Simulation summary

According to r²SCAN, BaRhIn3Sn (Pmma) has an absorption of a small sphere in water (400 to 700 nm) of 15 μm²/μm³ and an absorption of a small sphere in water (700 to 1350 nm) of 3.6 μm²/μm³.
According to r²SCAN, TiPd2In2 (Pmmn) has an interband ε2 (3 eV) of 16 and an interband ε2 (5 eV) of 6.5.
According to r2SCAN+rVV10, BaRhIrSb2 (I-4m2) has a nearest neighbours (Ir–Sb) of 2.60 Å, a nearest neighbours (Rh–Sb) of 2.60 Å and a nearest neighbours (Ba–Sb) of 3.55 Å.
At the r²SCAN level, CeHf7O16 (P-1) shows a shear modulus of 84.7 GPa, a Young's modulus of 224 GPa, a Poisson ratio of 0.32, a density of 9.55 g/cm³, a hydrostatic bulk modulus of 199 GPa and a universal anisotropy index of 0.72.
At the r²SCAN level, PtAgZn4 (C2/m) shows an elastic constant (C44) of 48.2 GPa, an elastic constant (C55) of 41.2 GPa, an elastic constant (C66) of 46.9 GPa, an elastic constant (C15) of -18.8 GPa, an elastic constant (C25) of -6.6 GPa and an elastic constant (C35) of 32.6 GPa.
According to r²SCAN, CaAu2Al2 (I4/mmm) has a states at the Fermi level of 0.46 per eV per atom.
According to r²SCAN, MnCoNiZn (F-43m) has a reflectance (450 nm) of 43 %, a reflectance (550 nm) of 57 %, a reflectance (633 nm) of 60 % and a reflectance (650 nm) of 59 %.
At the r2SCAN+rVV10 level, Cs2Sn(NH2)6 (P-3) shows an electron mass (in the ab plane) of 0.37 m_e and an electron mass (along c) of 0.40 m_e.
At the r2SCAN+rVV10 level, C5H4CuN3O (Pnma) shows a hole mass (along b) of 4.1 m_e, a hole mass (along a) of 10 m_e and a hole mass (along c) of 40 m_e.
At the r2SCAN+rVV10 level, C29H28O4 (I-4) shows an electron effective mass of 7.50 electron masses.
According to r2SCAN+rVV10, BaLaAuSe2S (Cmcm) has a bulk over shear modulus of 1.86, a longitudinal sound speed of 3.66 km/s, a transverse sound speed of 2.05 km/s, a mean sound speed of 2.28 km/s, a Debye temperature of 226 K and a minimum lattice thermal conductivity of 0.48 W/(m K).
According to r²SCAN, Cr6BC3 (Amm2) has a log moment slope with log volume of 4.52 and a hydrostatic bulk modulus of 214 GPa.
According to r²SCAN, Mg2Pd9Te (P4/mmm) has a formation energy of -0.4 eV per atom.
At the r2SCAN+rVV10 level, Rb3NpV2Se6 (C2/m) shows an electrons per atom (filled shells, Rb 4p) of 6.0, a band centre from the Fermi level (filled shells, Rb 4p) of -11.70 eV, an electrons per atom (filled shells, Np 6d) of 2.3, an electrons per atom (filled shells, Np 5f) of 4.0, a band centre from the Fermi level (filled shells, Np 5f) of -0.93 eV and an electrons per atom (filled shells, V 3d) of 3.6.
According to r2SCAN+SOC, Zn2NF (zinc nitride fluoride) (Pna21) has a valence spin splitting of 1 meV and a conduction spin splitting of 0.00 meV.
At the r²SCAN level, Ba2Pd3As3 (Immm) shows a mean Bader basin volume (Ba) of 25.1 Å³, a mean Bader basin volume (Pd) of 21.3 Å³ and a mean Bader basin volume (As) of 22.8 Å³.
At the r²SCAN level, SrCaPtGa (Amm2) shows a reflectance (450 nm) of 45 %, a reflectance (550 nm) of 47 %, a reflectance (633 nm) of 55 % and a reflectance (650 nm) of 56 %.
At the r²SCAN level, Ag2HgO4 (I41/a) shows a formation energy of -0.2 eV per atom.
According to r2SCAN+rVV10, Ba6Bi2ON (Fm-3m) has an interband ε2 (3 eV) of 9.6 and an interband ε2 (5 eV) of 4.2.
At the r²SCAN level, BaPd6In12 (R-3m) shows a reflectance (450 nm) of 66 %, a reflectance (550 nm) of 70 %, a reflectance (633 nm) of 68 % and a reflectance (650 nm) of 68 %.
According to r2SCAN+rVV10, C11H18Cl3N3O3 (Pc) has a formation energy of -0.3 eV per atom.
According to r²SCAN, Rb3Li2RhF9 (P-3m1) has a magnetic moment of 0.1 μB per atom.
At the r²SCAN level, Sr2SF2 (P-3m1) shows a shear modulus of 34.5 GPa, a Young's modulus of 87.3 GPa, a Poisson ratio of 0.26, a density of 3.94 g/cm³, a hydrostatic bulk modulus of 61.4 GPa and a universal anisotropy index of 0.10.
According to r2SCAN+rVV10, Tl3CeY3Se8 (R-3m) has an energy above hull of 39 meV/atom, a cohesive energy of 4.70 eV/atom, a density of 6.01 g/cm³ and a formation energy with spin-orbit coupling of -1.601 eV/atom.
At the r²SCAN level, Y5PtGa2 (I4/mcm) shows a states at Fermi level with spin-orbit coupling of 0.77 per eV per atom.
According to r2SCAN+rVV10, La8GeSe4S3 (R-3m) has an electrons per atom (filled shells, La 5d) of 2.1, an electrons per atom (filled shells, La 4f) of 0.2, a band centre from the Fermi level (filled shells, La 4f) of -2.34 eV, an electrons per atom (filled shells, Ge 4s) of 1.3, a band centre from the Fermi level (filled shells, Ge 4s) of -7.93 eV and an electrons per atom (filled shells, Ge 4p) of 2.9.
At the r²SCAN level, Mg2InIrO6 (R3) shows an electron mass (in the ab plane) of 5.5 m_e and an electron mass (along c) of 2.8 m_e.
At the r²SCAN level, V4W4Mo3 (I4/mmm) shows an interband ε2 (0.5 eV) of 61, an interband ε2 (0.75 eV) of 44, an interband ε2 (1 eV) of 39, an interband ε2 (1.25 eV) of 37, an interband ε2 (1.5 eV) of 32 and an interband ε2 (2 eV) of 24.
At the r²SCAN level, Ca3Pd2Sb3 (Cmcm) shows a unscreened plasma energy of free electrons of 2.70 eV, a least unscreened plasma energy over polarisations of 2.13 eV, a lowest plasmon of 13.26 eV, a sunlight absorbed by an opaque piece of 58 %, a daylight through a 10 nm film of 31 % and a width of hyperbolic range of 0.00 eV.
According to r2SCAN+rVV10, K2AgAsCl6 (R-3) has a hole mass (in the ab plane) of 0.49 m_e and a hole mass (along c) of 0.50 m_e.
At the r²SCAN level, Th2N2Te (I4/mmm) shows an elastic constant (C11) of 199 GPa, an elastic constant (C12) of 54.5 GPa, an elastic constant (C13) of 41.4 GPa, an elastic constant (C33) of 115 GPa, an elastic constant (C44) of 18.8 GPa and an elastic constant (C66) of 85.8 GPa.
According to r²SCAN, Y2Pt3GaSn4 (P-4m2) has a states at Fermi level with spin-orbit coupling of 0.23 per eV per atom.